TaZrTe4 (P2/m, no. 10) by PBE+D3(BJ) -> density of states within about 0.2 eV of the Fermi level 0.536 states/eV per atom